Calculated properties

Task: estimate the LDA result for Au7Zn [P2/m] (+0.75% uniaxial strain along [010]).
Answer: computed band gap 0.00 eV